Calculated properties

r2SCAN + SOC predicts that gallium niobate (GaNbO4) (space group Pnc2, no. 30) has a valence-band spin splitting Δv of 7 meV and a conduction band spin-splitting energy of 79 meV.
r2SCAN + SOC gives ZnK3Cl5 (space group I4/mcm, no. 140) a valence-band spin splitting Δv of 0.00 meV, an α (VB spin splitting) of 0.00 eV Å, a conduction band spin-splitting energy of 0.00 meV and a k-linear conduction-band spin-splitting coefficient of 0.00 eV Å.
r2SCAN + SOC gives BeBiRbS3 (space group P21/m, no. 11) a valence-band spin splitting Δv of 0.00 meV, an α (VB spin splitting) of 0.00 eV Å, a conduction band spin-splitting energy of 0.00 meV and a k-linear conduction-band spin-splitting coefficient of 0.00 eV Å.
r2SCAN + SOC gives SnN2H4F2 (space group C2/m, no. 12) a valence-band spin splitting Δv of 0.00 meV, an α (VB spin splitting) of 0.00 eV Å, a conduction band spin-splitting energy of 0.00 meV and a k-linear conduction-band spin-splitting coefficient of 0.00 eV Å.
r2SCAN + SOC predicts that Ti2HfS6 (space group P-31m, no. 162) has a valence-band spin splitting Δv of 0.00 meV, an α (VB spin splitting) of 0.00 eV Å, a conduction band spin-splitting energy of 0.00 meV and a k-linear conduction-band spin-splitting coefficient of 0.00 eV Å.
r2SCAN + SOC predicts that NbP2NCl12 (space group C2/c) has a valence-band spin splitting Δv of 0.00 meV, an α (VB spin splitting) of 0.00 eV Å, a conduction band spin-splitting energy of 0.00 meV and a k-linear conduction-band spin-splitting coefficient of 0.00 eV Å.
r2SCAN + SOC gives NpBa2LiO6 (space group C2/m, no. 12) a valence-band spin splitting Δv of 0.00 meV, an α (VB spin splitting) of 0.00 eV Å, a conduction band spin-splitting energy of 0.00 meV and a k-linear conduction-band spin-splitting coefficient of 0.00 eV Å.
r2SCAN + SOC gives ZnK2Br3Cl (space group P21/m, no. 11) a valence-band spin splitting Δv of 0.00 meV, an α (VB spin splitting) of 0.00 eV Å, a conduction band spin-splitting energy of 0.00 meV and a k-linear conduction-band spin-splitting coefficient of 0.00 eV Å.
r2SCAN + SOC gives SnAg2Se3 (space group Fdd2, no. 43) a valence-band spin splitting Δv of 10 meV, an α (VB spin splitting) of 0.16 eV Å, a conduction band spin-splitting energy of 0.00 meV and a k-linear conduction-band spin-splitting coefficient of 0.14 eV Å.
r2SCAN + SOC gives BSe (space group R3m) a valence-band spin splitting Δv of 0.00 meV and a conduction band spin-splitting energy of 0.00 meV.
r2SCAN + SOC predicts that BiMg2Cs2P (space group P4mm, no. 99) has a valence-band spin splitting Δv of 0.00 meV and a conduction band spin-splitting energy of 0.00 meV.
r2SCAN + SOC gives Bi2Sr6PN (space group P21/c, no. 14) a valence-band spin splitting Δv of 0.00 meV, an α (VB spin splitting) of 0.00 eV Å, a conduction band spin-splitting energy of 0.00 meV and a k-linear conduction-band spin-splitting coefficient of 0.00 eV Å.
r2SCAN + SOC gives Sr2CaTe3 (space group P-3m1) a valence-band spin splitting Δv of 0.00 meV, an α (VB spin splitting) of 0.00 eV Å, a conduction band spin-splitting energy of 0.00 meV and a k-linear conduction-band spin-splitting coefficient of 0.00 eV Å.
r2SCAN + SOC predicts that SrLiCsCl4 (space group P21/m, no. 11) has a valence-band spin splitting Δv of 0.00 meV, an α (VB spin splitting) of 0.00 eV Å, a conduction band spin-splitting energy of 0.00 meV and a k-linear conduction-band spin-splitting coefficient of 0.00 eV Å.
r2SCAN + SOC gives FrAs4O6At (space group P6/mmm, no. 191) a valence-band spin splitting Δv of 0.00 meV, an α (VB spin splitting) of 0.00 eV Å, a conduction band spin-splitting energy of 0.00 meV and a k-linear conduction-band spin-splitting coefficient of 0.00 eV Å.
r2SCAN + SOC gives RuAcLiH6 (space group P-6m2, no. 187) a valence-band spin splitting Δv of 300 meV, an α (VB spin splitting) of 0.96 eV Å and a conduction band spin-splitting energy of 110 meV.
r2SCAN + SOC gives CuAgTl2I4 (space group I-42m, no. 121) a valence-band spin splitting Δv of 30 meV, an α (VB spin splitting) of 0.14 eV Å, a conduction band spin-splitting energy of 12 meV and a k-linear conduction-band spin-splitting coefficient of 0.28 eV Å.
r2SCAN + SOC gives NbIrSr2O6 (space group P21/m, no. 11) a valence-band spin splitting Δv of 0.00 meV, an α (VB spin splitting) of 0.00 eV Å, a conduction band spin-splitting energy of 0.00 meV and a k-linear conduction-band spin-splitting coefficient of 0.00 eV Å.
r2SCAN + SOC gives (C2H6OS)(CHBr3) (space group Cc) a valence-band spin splitting Δv of 3 meV and a conduction band spin-splitting energy of 12 meV.
r2SCAN + SOC predicts that Nb2Te3O11 (space group P21212, no. 18) has a valence-band spin splitting Δv of 0.00 meV, a conduction band spin-splitting energy of 6 meV and a k-linear conduction-band spin-splitting coefficient of 0.09 eV Å.
r2SCAN + SOC predicts that barium cadmium pyrophosphate (BaCdP2O7) (space group P-1, no. 2) has a valence-band spin splitting Δv of 0.00 meV, an α (VB spin splitting) of 0.00 eV Å, a conduction band spin-splitting energy of 0.00 meV and a k-linear conduction-band spin-splitting coefficient of 0.00 eV Å.
r2SCAN + SOC gives Li2RaMgP2O8 (space group P-3, no. 147) a valence-band spin splitting Δv of 0.00 meV, an α (VB spin splitting) of 0.00 eV Å, a conduction band spin-splitting energy of 0.00 meV and a k-linear conduction-band spin-splitting coefficient of 0.00 eV Å.
r2SCAN + SOC gives C10H8N4I4 (space group P-1) a valence-band spin splitting Δv of 0.00 meV, an α (VB spin splitting) of 0.00 eV Å, a conduction band spin-splitting energy of 0.00 meV and a k-linear conduction-band spin-splitting coefficient of 0.00 eV Å.
r2SCAN + SOC predicts that vanadium oxytrifluoride (VOF3) (space group Pm, no. 6) has a valence-band spin splitting Δv of 0.00 meV and a conduction band spin-splitting energy of 0.00 meV.
r2SCAN + SOC gives MgLi4TeO6 (space group C2, no. 5) a valence-band spin splitting Δv of 0.00 meV and a conduction band spin-splitting energy of 0.00 meV.
r2SCAN + SOC gives Ir2Sr3H12 (space group P-3m1, no. 164) a valence-band spin splitting Δv of 0.00 meV, an α (VB spin splitting) of 0.00 eV Å, a conduction band spin-splitting energy of 0.00 meV and a k-linear conduction-band spin-splitting coefficient of 0.00 eV Å.
r2SCAN + SOC gives m-lanthanum niobate a valence-band spin splitting Δv of 0.00 meV, an α (VB spin splitting) of 0.00 eV Å, a conduction band spin-splitting energy of 0.00 meV and a k-linear conduction-band spin-splitting coefficient of 0.00 eV Å.
r2SCAN + SOC predicts that rubidium tetrachloroplatinate (Rb2PtCl4) (space group P4/mmm, no. 123) has a valence-band spin splitting Δv of 0.00 meV, an α (VB spin splitting) of 0.00 eV Å, a conduction band spin-splitting energy of 0.00 meV and a k-linear conduction-band spin-splitting coefficient of 0.00 eV Å.
r2SCAN + SOC predicts that MgLaH5 (space group Cmcm, no. 63) has a valence-band spin splitting Δv of 0.00 meV, an α (VB spin splitting) of 0.00 eV Å, a conduction band spin-splitting energy of 0.00 meV and a k-linear conduction-band spin-splitting coefficient of 0.00 eV Å.
r2SCAN + SOC predicts that BiRhSe3O9 (space group P212121, no. 19) has a valence-band spin splitting Δv of 21 meV, an α (VB spin splitting) of 0.15 eV Å, a conduction band spin-splitting energy of 150 meV and a k-linear conduction-band spin-splitting coefficient of 0.69 eV Å.
r2SCAN + SOC gives elpasolite LaNaCs2F6 a valence-band spin splitting Δv of 0.00 meV, an α (VB spin splitting) of 0.00 eV Å, a conduction band spin-splitting energy of 0.00 meV and a k-linear conduction-band spin-splitting coefficient of 0.00 eV Å.
r2SCAN + SOC predicts that potassium strontium sulfate (K2Sr(SO4)2) (space group R-3m, no. 166) has a valence-band spin splitting Δv of 0.00 meV, an α (VB spin splitting) of 0.00 eV Å, a conduction band spin-splitting energy of 0.00 meV and a k-linear conduction-band spin-splitting coefficient of 0.00 eV Å.